Pt8In (#139) was studied in DFT (r2SCAN), where its lattice constant a equals 8.424 angstrom, its cell length c equals 3.975 angstrom, its density ρ equals 19.73 g/cm3, its avg. NN distance r_NN equals 2.802 angstrom and its average distance from Pt to its 12 nearest neighbors equals 2.808 angstrom. P(S) in LiAuS2 (#12) (dopant: P, 8.33%) was studied in DFT-PBEsol (remark: doubtful), where its lattice constant a equals 7.725 angstrom. Within DFT (r2SCAN), Te substituting for Br in Ba2AuO2Br (R-3m) (1 in 4) is found to have a lattice constant a of 4.349 angstrom, a cell length c of 30.35 angstrom, an average of the 18 shortest interatomic distances from the doping site of 3.941 angstrom and a relative variation of the volume per atom of 1.909 %. Within r²SCAN+rVV10, Ni(Pd) in TiPdTe4 (#164) (substitution level 1/4) is found to have a lattice constant a of 3.907 angstrom, a cell length c of 11.89 angstrom, an average of the 6 shortest interatomic distances from the doping site of 2.564 angstrom and a relative variation of the volume per atom of -1.206 %. Within DFT (r2SCAN), Li(Ni) in NbIrNiZn (#119) (substitution level 1/8) is found to have a lattice constant a of 3.935 angstrom, a cell length c of 7.223 angstrom, an average of the 12 shortest interatomic distances from the doping site of 2.724 angstrom and a relative variation of the volume per atom of 0.504 %. A (010) slab of Ag5Sn (approximately 9 Å thick, {110} in cubic notation) was studied in DFT-PBEsol, where its lattice constant a equals 5.052 angstrom, its b-axis length equals 5.065 angstrom, its avg. NN distance r_NN equals 2.798 angstrom and its geometric thickness (center to center of the outermost atoms) equals 7.030 angstrom. La2Au3GaAl4 (#21) was studied in DFT (r2SCAN), where its lattice constant a equals 6.246 angstrom, its b-axis length equals 6.268 angstrom and its cell length c equals 10.55 angstrom. HfPt2S3Se3 (#156) was studied in r²SCAN+D3(BJ), where its lattice constant a equals 3.638 angstrom and its cell length c equals 16.50 angstrom.